Calculations on the reaction BiI3(cr) = BiI3(g) (layered structure, space group R-3, 2 formula units per primitive cell) with rev-vdW-DF2 (remark: this method missed its lab check on differences between like compounds; probably too high, as the crystal has no thermal expansion or disorder) yield a sublimation entropy at 298 K and 1 bar of 190 J/(mol K). Calculations on solid Ce(C5HMe4)3 (C5HMe4 has SMILES Cc1c(C)c(C)[cH-]c1C) (molecular crystal, space group R-3, 2 formula units per primitive cell) with rev-vdW-DF2 (remark: this method missed its lab check on differences between like compounds; probably too high, as the crystal has no thermal expansion or disorder) yield a sublimation entropy at 298 K and 1 bar of 238 J/(mol K). Calculations on the sublimation 1/2 Ga2(NEt2)2(tBu)2Cl2(s) → GaC8ClH19N(g) (molecular crystal, space group P-1, 1 formula unit per primitive cell) with rev-vdW-DF2 (remark: this method missed its lab check on differences between like compounds; probably too high, as the crystal has no thermal expansion or disorder; a very soft mode may overstate the entropy and pressure) yield a sublimation entropy at 298 K and 1 bar of 262 J/(mol K). Calculations on Ga(C2H7N)H3(cr) (SMILES code CNC for C2H7N) (molecular crystal, space group C2/c, 4 formula units per primitive cell) with rev-vdW-DF2 (remark: this method missed its lab check on differences between like compounds; probably too high, as the crystal has no thermal expansion or disorder) yield a sublimation entropy at 298 K and 1 bar of 179 J/(mol K). With rev-vdW-DF2, we obtain for crystalline Zr(NO3)4 (molecular crystal, space group P21/c, 4 formula units per primitive cell, hypothetical packing copied from the Ti analogue) (remark: this method missed its lab check on differences between like compounds; probably too high, as the crystal has no thermal expansion or disorder) a sublimation entropy at 298 K and 1 bar of 213 J/(mol K). With rev-vdW-DF2, we obtain for the sublimation Al3(OMe)3Cl6(s) → Al3(OMe)3Cl6(g) (molecular crystal, space group P21/c, 4 formula units per primitive cell) (remark: this method missed its lab check on differences between like compounds; probably too high, as the crystal has no thermal expansion or disorder) a sublimation entropy at 298 K and 1 bar of 236 J/(mol K). Calculations on solid SiH4 (molecular crystal, space group P212121, 4 formula units per primitive cell, hypothetical packing copied from the Ge analogue) with rev-vdW-DF2 (remark: this method missed its lab check on differences between like compounds; probably too high, as the crystal has no thermal expansion or disorder; the crystal has an imaginary mode) yield a sublimation entropy at 298 K and 1 bar of 111 J/(mol K). With rev-vdW-DF2, we obtain for solid Ta(NtBu)(NMe2)3 (molecular crystal, space group R-3, 2 formula units per primitive cell, hypothetical packing copied from the Nb analogue, an ordered model of a disordered crystal) (remark: this method missed its lab check on differences between like compounds; probably too high, as the crystal has no thermal expansion or disorder) a sublimation entropy at 298 K and 1 bar of 220 J/(mol K). Calculations on solid Co(C14H24N2)(C5H5) (C14H24N2 has SMILES C(C=NC1CCCCC1)=NC1CCCCC1) (molecular crystal, space group P-1, 2 formula units per primitive cell) with rev-vdW-DF2 (remark: this method missed its lab check on differences between like compounds; probably too high, as the crystal has no thermal expansion or disorder) yield a sublimation entropy at 298 K and 1 bar of 235 J/(mol K). With rev-vdW-DF2, we obtain for crystalline HgBr2 (molecular crystal, space group Cmc21, 2 formula units per primitive cell) (remark: this method missed its lab check on differences between like compounds; probably too high, as the crystal has no thermal expansion or disorder) a sublimation entropy at 298 K and 1 bar of 151 J/(mol K). Calculations on Ir(C5H7O2)3(cr) (molecular crystal, space group P21/c, 4 formula units per primitive cell, hypothetical packing copied from the Cr analogue) with rev-vdW-DF2 (remark: this method missed its lab check on differences between like compounds; probably too high, as the crystal has no thermal expansion or disorder) yield a sublimation entropy at 298 K and 1 bar of 269 J/(mol K). With rev-vdW-DF2, we obtain for the sublimation Al2(OSiMe3)2Cl4(s) → Al2(OSiMe3)2Cl4(g) (molecular crystal, space group P21/c, 2 formula units per primitive cell) (remark: this method missed its lab check on differences between like compounds; probably too high, as the crystal has no thermal expansion or disorder) a sublimation entropy at 298 K and 1 bar of 237 J/(mol K). Calculations on the sublimation Zn2(C6H12NS2)4(s) → Zn2(C6H12NS2)4(g) (C6H12NS2 has SMILES CCN(C(=S)[S-])C(C)C) (molecular crystal, space group P21/c, 2 formula units per primitive cell) with rev-vdW-DF2 (remark: this method missed its lab check on differences between like compounds; probably too high, as the crystal has no thermal expansion or disorder) yield a sublimation entropy at 298 K and 1 bar of 316 J/(mol K). With rev-vdW-DF2, we obtain for the sublimation of 1/2 Ga2Cl4H2(s) to GaCl2H(g) (molecular crystal, space group C2/c, 2 formula units per primitive cell) (remark: this method missed its lab check on differences between like compounds; probably too high, as the crystal has no thermal expansion or disorder; a very soft mode may overstate the entropy and pressure) a sublimation entropy at 298 K and 1 bar of 173 J/(mol K). Calculations on the sublimation Ti2(OiPr)4Cl4(s) → Ti2(OiPr)4Cl4(g) (molecular crystal, space group P21/c, 2 formula units per primitive cell) with rev-vdW-DF2 (remark: this method missed its lab check on differences between like compounds; probably too high, as the crystal has no thermal expansion or disorder; a very soft mode may overstate the entropy and pressure) yield a sublimation entropy at 298 K and 1 bar of 260 J/(mol K). Calculations on solid Ta(C9H20N3)(NMe2)4 (C9H20N3 has SMILES CCN=C([N-]C(C)(C)C)N(C)C) (molecular crystal, space group P21/c, 4 formula units per primitive cell) with rev-vdW-DF2 (remark: this method missed its lab check on differences between like compounds; probably too high, as the crystal has no thermal expansion or disorder) yield a sublimation entropy at 298 K and 1 bar of 226 J/(mol K). Calculations on the sublimation 1/2 Zn2(C6H14NO)2(Et)2(s) → ZnC8H19NO(g) (C6H14NO has SMILES CC([O-])CCN(C)C) (molecular crystal, space group P-1, 2 formula units per primitive cell) with rev-vdW-DF2 (remark: this method missed its lab check on differences between like compounds; probably too high, as the crystal has no thermal expansion or disorder; the volume may be wrong, to judge by measurements) yield a sublimation entropy at 298 K and 1 bar of 237 J/(mol K). Calculations on solid Cu(C4H2Cl6N3)2 (C4H2Cl6N3 has SMILES N=C(N=C([NH-])C(Cl)(Cl)Cl)C(Cl)(Cl)Cl) (molecular crystal, space group P-1, 1 formula unit per primitive cell) with rev-vdW-DF2 (remark: this method missed its lab check on differences between like compounds; probably too high, as the crystal has no thermal expansion or disorder; a very soft mode may overstate the entropy and pressure) yield a sublimation entropy at 298 K and 1 bar of 275 J/(mol K). Calculations on solid Ga(NMe3)H3 (molecular crystal, space group R3) with rev-vdW-DF2 (remark: this method missed its lab check on differences between like compounds; probably too high, as the crystal has no thermal expansion or disorder) yield a sublimation entropy at 298 K and 1 bar of 165 J/(mol K). Calculations on solid Sn(OCH2tBu)2 (molecules joined by long bonds, space group P1, 2 formula units per primitive cell) with rev-vdW-DF2 (remark: this method missed its lab check on differences between like compounds; probably too high, as the crystal has no thermal expansion or disorder) yield a sublimation entropy at 298 K and 1 bar of 257 J/(mol K). Calculations on the sublimation Al2(C7H13N2)2(Me)4(s) → Al2(C7H13N2)2(Me)4(g) (C7H13N2 has SMILES CC(C)[N-]C1=NCCC1) (molecular crystal, space group P21/c, 2 formula units per primitive cell) with rev-vdW-DF2 (remark: this method missed its lab check on differences between like compounds; probably too high, as the crystal has no thermal expansion or disorder) yield a sublimation entropy at 298 K and 1 bar of 252 J/(mol K). With rev-vdW-DF2, we obtain for the process 2 BeCl2(cr) → Be2Cl4(g) (chain structure, space group Ibam, 2 formula units per primitive cell) (remark: this method missed its lab check on differences between like compounds; probably too high, as the crystal has no thermal expansion or disorder) a sublimation entropy at 298 K and 1 bar of 209 J/(mol K). With rev-vdW-DF2, we obtain for the sublimation 1/2 Ga2(C2H6NO)2(Me)4(s) → GaC4H12NO(g) (C2H6NO has SMILES CN(C)[O-]) (molecular crystal, space group P21/c, 2 formula units per primitive cell) (remark: this method missed its lab check on differences between like compounds; probably too high, as the crystal has no thermal expansion or disorder) a sublimation entropy at 298 K and 1 bar of 222 J/(mol K). Calculations on the sublimation 1/2 Al2(C2H6NO)2(Et)4(s) → AlC6H16NO(g) (C2H6NO has SMILES NCC[O-]) (molecular crystal, space group P21/c, 2 formula units per primitive cell) with rev-vdW-DF2 (remark: this method missed its lab check on differences between like compounds; probably too high, as the crystal has no thermal expansion or disorder) yield a sublimation entropy at 298 K and 1 bar of 239 J/(mol K). With rev-vdW-DF2, we obtain for solid Al(C3H9As)Cl3 (C3H9As has SMILES C[As](C)C) (molecular crystal, space group P21/m, 2 formula units per primitive cell, hypothetical packing copied from the Ga analogue) (remark: this method missed its lab check on differences between like compounds; probably too high, as the crystal has no thermal expansion or disorder) a sublimation entropy at 298 K and 1 bar of 212 J/(mol K). Calculations on solid Cu(tfac)2 (molecular crystal, space group P-1, 1 formula unit per primitive cell) with rev-vdW-DF2 (remark: this method missed its lab check on differences between like compounds; probably too high, as the crystal has no thermal expansion or disorder; a very soft mode may overstate the entropy and pressure) yield a sublimation entropy at 298 K and 1 bar of 260 J/(mol K). Calculations on the sublimation 1/3 Ga3(NMe2)3H6(s) → GaC2H8N(g) (molecular crystal, space group P21/c, 4 formula units per primitive cell) with rev-vdW-DF2 (remark: this method missed its lab check on differences between like compounds; probably too high, as the crystal has no thermal expansion or disorder) yield a sublimation entropy at 298 K and 1 bar of 191 J/(mol K). Calculations on solid Ti2(C4H10Se2)Cl8 (C4H10Se2 has SMILES CC[Se][Se]CC) (molecular crystal, space group P3121, 3 formula units per primitive cell) with rev-vdW-DF2 (remark: this method missed its lab check on differences between like compounds; probably too high, as the crystal has no thermal expansion or disorder) yield a sublimation entropy at 298 K and 1 bar of 220 J/(mol K). Calculations on solid Si3NH9 (SMILES [SiH3]N([SiH3])[SiH3]) (molecular crystal, space group P-1, 2 formula units per primitive cell) with rev-vdW-DF2 (remark: this method missed its lab check on differences between like compounds; probably too high, as the crystal has no thermal expansion or disorder) yield a sublimation entropy at 298 K and 1 bar of 188 J/(mol K). With rev-vdW-DF2, we obtain for crystalline BF3 (molecular crystal, space group P-1, 8 formula units per primitive cell) (remark: this method missed its lab check on differences between like compounds; probably too high, as the crystal has no thermal expansion or disorder) a sublimation entropy at 298 K and 1 bar of 137 J/(mol K). With rev-vdW-DF2, we obtain for the sublimation 1/2 Mg2(dmamp)2(acac)2(s) → MgC11H21NO3(g) (molecular crystal, space group P-1, 1 formula unit per primitive cell) (remark: this method missed its lab check on differences between like compounds; probably too high, as the crystal has no thermal expansion or disorder) a sublimation entropy at 298 K and 1 bar of 257 J/(mol K). With rev-vdW-DF2, we obtain for solid Ga(C2H6Se)Cl3 (C2H6Se has SMILES C[Se]C) (molecular crystal, space group Pbcm, 4 formula units per primitive cell) (remark: this method missed its lab check on differences between like compounds; probably too high, as the crystal has no thermal expansion or disorder) a sublimation entropy at 298 K and 1 bar of 207 J/(mol K).